Computed values

Calculations on ordered ScHf0.5Zr0.5N2 (P4/mmm, #123) (m/n superlattice, m = 1, n = 1) with PET-OMAD-S (machine-learned potential) yield a shear modulus (Hill average) of 171.6 GPa, a Young's modulus (Hill average) of 410.8 GPa, an elastic constant C11 of 440.2 GPa, an elastic constant C12 of 147.0 GPa, an elastic constant C13 of 84.68 GPa and an elastic constant C33 of 520.5 GPa. With LDA, we obtain for cubic InN a shear modulus (Hill average) of 55.06 GPa, a Young's modulus (Hill average) of 146.8 GPa, an elastic constant C11 of 185.5 GPa, an elastic constant C12 of 127.5 GPa, an elastic constant C44 of 84.48 GPa and a Poisson's ratio (Hill average) of 0.333. With PET-MAD-S 1.6 (machine-learned potential), we obtain for ordered Hf0.25Zr0.25Ti0.5N (P2/m, #10) a shear modulus (Hill average) of 143.6 GPa, a Young's modulus (Hill average) of 356.8 GPa, a Poisson's ratio (Hill average) of 0.243, a longitudinal speed of sound in a polycrystal of 7.199 km/s, a transverse speed of sound in a polycrystal of 4.196 km/s and an elastic Debye temperature of 628.3 K. With PET-OMat-S (machine-learned potential), we obtain for In2LiSnSr (I4mm, #107) a shear modulus (Hill average) of 17.72 GPa, a Young's modulus (Hill average) of 44.31 GPa, an elastic constant C11 of 47.75 GPa, an elastic constant C12 of 20.80 GPa, an elastic constant C13 of 18.85 GPa and an elastic constant C33 of 53.49 GPa. With rev-vdW-DF2, we obtain for LiTlCl4 (C2/m) a shear modulus (Hill average) of 9.51 GPa, a Young's modulus (Hill average) of 24.28 GPa and a Poisson's ratio (Hill average) of 0.277. Calculations on ordered Hf2AuAl0.5In0.5 (P4/mmm, #123) (m/n superlattice, m = 1, n = 1) with PET-OMat-S (machine-learned potential) yield a shear modulus (Hill average) of 32.87 GPa, a Young's modulus (Hill average) of 89.96 GPa, a Poisson's ratio (Hill average) of 0.368, a longitudinal speed of sound in a polycrystal of 3.453 km/s, a transverse speed of sound in a polycrystal of 1.576 km/s and an elastic Debye temperature of 196.2 K. With MACE-MPA-0 (machine-learned potential), we obtain for CoPdSi2 (Pmn21) (2 + 2 superlattice) a shear modulus (Hill average) of 66.94 GPa, a Young's modulus (Hill average) of 176.6 GPa, a Poisson's ratio (Hill average) of 0.319, a longitudinal speed of sound in a polycrystal of 6.003 km/s, a transverse speed of sound in a polycrystal of 3.095 km/s and an elastic Debye temperature of 437.0 K. With EAM (force field), we obtain for AuPd4 (Immm, #71) a shear modulus (Hill average) of 41.96 GPa, a Young's modulus (Hill average) of 117.0 GPa, a highest zone-centre vibration of the computed cell of 192.9 cm⁻¹, a Poisson's ratio (Hill average) of 0.394, a longitudinal speed of sound in a polycrystal of 4.192 km/s and a transverse speed of sound in a polycrystal of 1.754 km/s. With PET-OMat-S (machine-learned potential), we obtain for ordered Fe2Rb0.5K0.5Se2 (P4/nmm, #129) (m/n superlattice, m = 2, n = 2) a shear modulus (Hill average) of 18.30 GPa, a Young's modulus (Hill average) of 42.90 GPa, a Poisson's ratio (Hill average) of 0.172, a longitudinal speed of sound in a polycrystal of 3.009 km/s, a transverse speed of sound in a polycrystal of 1.893 km/s and an elastic Debye temperature of 222.8 K. Calculations on Co2IrNi2 (P4/m, #83) (m/n superlattice, m = 1, n = 1) with SevenNet-l3i5 (machine-learned potential) yield a shear modulus (Hill average) of 106.7 GPa, a Young's modulus (Hill average) of 278.9 GPa, a Poisson's ratio (Hill average) of 0.306, a longitudinal speed of sound in a polycrystal of 5.574 km/s, a transverse speed of sound in a polycrystal of 2.945 km/s and an elastic Debye temperature of 433.8 K. With PET-OMat-S (machine-learned potential), we obtain for La2N4VW (Pmmm, #47) (m/n superlattice, m = 3, n = 3) a shear modulus (Hill average) of 117.2 GPa, a Young's modulus (Hill average) of 285.0 GPa, a Poisson's ratio (Hill average) of 0.216, a longitudinal speed of sound in a polycrystal of 6.221 km/s, a transverse speed of sound in a polycrystal of 3.744 km/s and an elastic Debye temperature of 510.0 K. Calculations on Nb5Pd2V5 (Pmmm, #47) (m/n superlattice, m = 1, n = 1) with PET-OMAD-S (machine-learned potential) yield a shear modulus (Hill average) of 38.37 GPa, a Young's modulus (Hill average) of 107.0 GPa, a Poisson's ratio (Hill average) of 0.394, a longitudinal speed of sound in a polycrystal of 5.107 km/s, a transverse speed of sound in a polycrystal of 2.134 km/s and an elastic Debye temperature of 289.4 K. Calculations on CuDyOTe (P4/nmm, #129) with SevenNet-l3i5 (machine-learned potential) yield a shear modulus (Hill average) of 14.46 GPa, a Young's modulus (Hill average) of 40.72 GPa, an elastic constant C11 of 137.7 GPa, an elastic constant C12 of 54.36 GPa, an elastic constant C13 of 46.93 GPa and an elastic constant C33 of 101.9 GPa. With PET-OMAD-S (machine-learned potential), we obtain for CdS3Se3Zn5 (R3, #146) (m/n superlattice, m = 1, n = 1) a shear modulus (Hill average) of 27.30 GPa, a Young's modulus (Hill average) of 71.89 GPa, an elastic constant C11 of 102.7 GPa, an elastic constant C12 of 49.87 GPa, an elastic constant C13 of 40.34 GPa and an elastic constant C33 of 122.7 GPa. With PBEsol, we obtain for Al2BPSb2 (Imm2, #44) a shear modulus (Hill average) of 38.32 GPa, a Young's modulus (Hill average) of 97.58 GPa, a highest zone-centre vibration of the computed cell of 541.3 cm⁻¹, a Poisson's ratio (Hill average) of 0.273, a Vickers hardness (empirical estimate) of 5.787 GPa and a longitudinal speed of sound in a polycrystal of 5.355 km/s. With PET-OMAD-S (machine-learned potential), we obtain for AlGaMgSe4 (P222, #16) (m/n superlattice, m = 1, n = 1) a shear modulus (Hill average) of 20.46 GPa, a Young's modulus (Hill average) of 52.50 GPa, a highest zone-centre vibration of the computed cell of 374.7 cm⁻¹, a Poisson's ratio (Hill average) of 0.283, a longitudinal speed of sound in a polycrystal of 4.022 km/s and a transverse speed of sound in a polycrystal of 2.212 km/s. With PET-OMat-S (machine-learned potential), we obtain for CrCu6Hf (P4/mmm, #123) (m/n superlattice, m = 1, n = 1) a shear modulus (Hill average) of 31.69 GPa, a Young's modulus (Hill average) of 87.26 GPa, a Poisson's ratio (Hill average) of 0.377, a longitudinal speed of sound in a polycrystal of 4.162 km/s, a transverse speed of sound in a polycrystal of 1.851 km/s and an elastic Debye temperature of 259.7 K. Calculations on MnCoRu4Sb2 (P4/mmm) (1 + 1 superlattice) with PET-OMat-S (machine-learned potential) yield a shear modulus (Hill average) of 73.11 GPa, a Young's modulus (Hill average) of 192.7 GPa, an elastic constant C11 of 287.0 GPa, an elastic constant C12 of 96.61 GPa, an elastic constant C13 of 145.5 GPa and an elastic constant C33 of 239.7 GPa. With PET-OMat-S (machine-learned potential), we obtain for Hf2CoPd (Amm2) a shear modulus (Hill average) of 37.38 GPa, a Young's modulus (Hill average) of 103.6 GPa, a highest zone-centre vibration of the computed cell of 187.4 cm⁻¹, a Poisson's ratio (Hill average) of 0.386, a longitudinal speed of sound in a polycrystal of 4.010 km/s and a transverse speed of sound in a polycrystal of 1.727 km/s. With MACE-MPA-0 (machine-learned potential), we obtain for BCRu2Y4Zn2 (P4/mmm, #123) (m/n superlattice, m = 1, n = 1) a shear modulus (Hill average) of 37.66 GPa, a Young's modulus (Hill average) of 99.15 GPa, an elastic constant C11 of 114.3 GPa, an elastic constant C12 of 69.66 GPa, an elastic constant C13 of 45.47 GPa and an elastic constant C33 of 306.2 GPa. With PET-MAD-S 1.6 (machine-learned potential), we obtain for HfPV2 (Cmcm, #63) a shear modulus (Hill average) of 100.5 GPa, a Young's modulus (Hill average) of 250.9 GPa, a Poisson's ratio (Hill average) of 0.249, a longitudinal speed of sound in a polycrystal of 5.866 km/s, a transverse speed of sound in a polycrystal of 3.393 km/s and an elastic Debye temperature of 456.6 K. Calculations on ordered Sr0.5Ca0.5AgP (P-3m1, #164) with PET-OMAD-S (machine-learned potential) yield a shear modulus (Hill average) of 37.12 GPa, a Young's modulus (Hill average) of 92.88 GPa, an elastic constant C11 of 145.2 GPa, an elastic constant C12 of 55.04 GPa, an elastic constant C13 of 32.83 GPa and an elastic constant C33 of 71.41 GPa. With MACE-MPA-0 (machine-learned potential), we obtain for ordered AgCdIn0.5Ga0.5 (Pm, #6) a shear modulus (Hill average) of 6.85 GPa, a Young's modulus (Hill average) of 19.67 GPa, a highest zone-centre vibration of the computed cell of 126.0 cm⁻¹, a Poisson's ratio (Hill average) of 0.435, a longitudinal speed of sound in a polycrystal of 2.665 km/s and a transverse speed of sound in a polycrystal of 0.904 km/s. With PET-MAD-S 1.6 (machine-learned potential), we obtain for Zr2Si (P4/nmm) a shear modulus (Hill average) of 48.02 GPa, a Young's modulus (Hill average) of 125.7 GPa, an elastic constant C11 of 133.5 GPa, an elastic constant C12 of 103.2 GPa, an elastic constant C13 of 74.78 GPa and an elastic constant C33 of 226.6 GPa. With SevenNet-l3i5 (machine-learned potential), we obtain for TaNb3Co2Ni2 (I4mm) (1 + 1 superlattice) a shear modulus (Hill average) of 52.34 GPa, a Young's modulus (Hill average) of 146.9 GPa, an elastic constant C11 of 349.4 GPa, an elastic constant C12 of 160.7 GPa, an elastic constant C13 of 221.2 GPa and an elastic constant C33 of 399.3 GPa. Calculations on AgBiSe3Sr (P21/m, #11) with SevenNet-0+D3(BJ) (machine-learned potential) yield a shear modulus (Hill average) of 15.69 GPa, a Young's modulus (Hill average) of 41.63 GPa, a Poisson's ratio (Hill average) of 0.327, a longitudinal speed of sound in a polycrystal of 3.016 km/s, a transverse speed of sound in a polycrystal of 1.529 km/s and an elastic Debye temperature of 171.2 K. With EAM (force field), we obtain for FeNiPt (P-6m2, #187) a shear modulus (Hill average) of 55.69 GPa, a Young's modulus (Hill average) of 154.0 GPa, an elastic constant C11 of 350.9 GPa, an elastic constant C12 of 189.4 GPa, an elastic constant C13 of 126.2 GPa and an elastic constant C33 of 380.1 GPa. With SevenNet-0 (machine-learned potential), we obtain for LaO8Ta2Y (P2/c, #13) (m/n superlattice, m = 2, n = 2) a shear modulus (Hill average) of 52.72 GPa, a Young's modulus (Hill average) of 138.0 GPa, a Poisson's ratio (Hill average) of 0.308, a longitudinal speed of sound in a polycrystal of 5.075 km/s, a transverse speed of sound in a polycrystal of 2.671 km/s and an elastic Debye temperature of 374.0 K. Calculations on AsMo (I41md, #109) with PET-MAD-S 1.6 (machine-learned potential) yield a shear modulus (Hill average) of 92.17 GPa, a Young's modulus (Hill average) of 233.7 GPa, an elastic constant C11 of 291.1 GPa, an elastic constant C12 of 131.1 GPa, an elastic constant C13 of 112.8 GPa and an elastic constant C33 of 229.9 GPa. With PET-OMAD-S (machine-learned potential), we obtain for Bi2Hg4Sr (R-3m, #166) a shear modulus (Hill average) of 4.94 GPa, a Young's modulus (Hill average) of 14.20 GPa, an elastic constant C11 of 52.14 GPa, an elastic constant C12 of 43.57 GPa, an elastic constant C13 of 24.04 GPa and an elastic constant C33 of 57.89 GPa. Calculations on Cr3Mo3Si2 (R-3, #148) (m/n superlattice, m = 2, n = 2) with PET-OMat-S (machine-learned potential) yield a shear modulus (Hill average) of 121.9 GPa, a Young's modulus (Hill average) of 311.3 GPa, a Poisson's ratio (Hill average) of 0.277, a longitudinal speed of sound in a polycrystal of 7.093 km/s, a transverse speed of sound in a polycrystal of 3.942 km/s and an elastic Debye temperature of 552.7 K. Calculations on BaCuSb (P63/mmc, #194) with PBEsol+D3(BJ) yield a shear modulus (Hill average) of 37.84 GPa, a Young's modulus (Hill average) of 93.14 GPa, an elastic constant C11 of 124.0 GPa, an elastic constant C12 of 35.94 GPa, an elastic constant C13 of 36.74 GPa and an elastic constant C33 of 70.30 GPa.